Computed values

Compound	Symmetry	Case	Functional	Remark	Defect formation energy [eV]
Ag₂GaS₄Sc	#82	neutral Ag monovacancy (VAg) (site 1 of 2), 32-atom supercell, elemental reference states	DFT (PBEsol)	-	1.4
S₂Se₂VW	#6	neutral antisite vanadium on the W sublattice (site 2 of 2), 24-atom supercell, elemental reference states	SOGGA	doubtful: it includes the strain energy of another functional's geometry	-0.1
Nb₅RhTa₂	#139	neutral antisite Rh on the Nb sublattice (RhNb) (next to 2 Nb, 2 Rh and 4 Ta), 32-atom supercell, elemental reference states	HSE06 hybrid DFT	doubtful: it includes the strain energy of another functional's geometry	-0.7
ZrVI6	P-31m	neutral I vacancy, 24-atom cell, from the pure elements	DFT-LDA	not the ground state	2.9
CaPdZn₁₁	#2	neutral Zn monovacancy (VZn) (site 6 of 7), 26-atom supercell, elemental reference states	r2SCAN meta-GGA	-	0.8
Al₂As₃Ga₆N₅	#1	neutral antisite Ga on the As sublattice (GaAs) (site 2 of 3), 32-atom supercell, elemental reference states	r²SCAN+SOC	doubtful: it includes the strain energy of another functional's geometry	1.5
Na₂O₁₃Ti₆	#12	neutral O monovacancy (VO) (site 1 of 7), 42-atom supercell, elemental reference states	DFT (PBEsol)	-	5.8
ordered W₂.₅Mo₂.₅Ge₃	#1	neutral Ge monovacancy (VGe) (next to 5 Mo and 5 W), 32-atom supercell, elemental reference states	r2SCAN meta-GGA	-	1.8
Sc3Pd2NiSn3	P-62m	neutral Sc interstitial, 27-atom cell, from the pure elements	vdW-DF-C09	doubtful: it includes the strain energy of another functional's geometry	2.8
PdPt₂Y	#123	neutral native Pd interstitial (Pdᵢ), 32-atom supercell, elemental reference states	DFT (PBEsol)	-	2.3
CaLa2Se4	P2/m	neutral La vacancy (site 2 of 2), 28-atom cell, from the pure elements	PET-OMat-S (machine-learned potential)	-	8.0
Zn3Ga5	R-3m	neutral Ga vacancy (next to 6 Ga), 32-atom cell, Ga-rich	SG4	doubtful: it includes the strain energy of another functional's geometry	0.3
Sn4S4Se3Te	Pm	neutral S vacancy (site 4 of 4), 24-atom cell, from the pure elements	rev-vdW-DF2	doubtful: it includes the strain energy of another functional's geometry	1.4
ordered AgBr₀.₇₅I₀.₂₅	#121	neutral Br monovacancy (VBr) (site 1 of 2), 32-atom supercell, elemental reference states	HSE06 hybrid DFT	doubtful: it includes the strain energy of another functional's geometry	3.2
KSe	#189	neutral native K interstitial (Kᵢ), supercell of 36 atoms, under potassium-rich conditions	PET-OMat-S+D3(BJ) (machine-learned potential)	-	-0.8
Pt5In	C2/m	neutral In vacancy, 36-atom cell, In-rich	SOGGA	doubtful: it includes the strain energy of another functional's geometry	3.3
N₆NbTi₃Zr₂	#6	neutral Ti monovacancy (VTi) (site 3 of 3), 24-atom supercell, elemental reference states	WC	doubtful: it includes the strain energy of another functional's geometry	4.1
P₆Sc₅Zr	#12	neutral P monovacancy (VP) (site 2 of 2), 36-atom supercell, elemental reference states	r²SCAN+SOC	doubtful: it includes the strain energy of another functional's geometry	3.5
CdZn5S4Se2	Pm	neutral Se-on-S antisite (site 3 of 4), 24-atom cell, from the pure elements	MACE-MPA-0+D3(BJ) (machine-learned potential)	-	0.4
RuCu3Al8	Pm-3m	neutral Al-on-Cu antisite, 24-atom cell, from the pure elements	PET-MAD-S 1.6 (machine-learned potential)	-	0.8
InAl3As2Sb2	P-4m2	neutral As vacancy, 32-atom cell, from the pure elements	HSE06 hybrid DFT	doubtful: it includes the strain energy of another functional's geometry	3.6
O₉YZr₄	#1	neutral O monovacancy (VO) (site 2 of 9), 28-atom supercell, elemental reference states	MACE-MPA-0 (machine-learned potential)	-	6.5
Rh₂Y₃	#148	neutral H interstitial defect (Hᵢ), 30-atom supercell, elemental reference states	HSE06 hybrid DFT	doubtful: it includes the strain energy of another functional's geometry	-0.9
Mo₃S₇TeZr	#156	neutral S monovacancy (VS) (site 6 of 7), 36-atom supercell, elemental reference states	vdW-DF2	doubtful: it includes the strain energy of another functional's geometry	2.9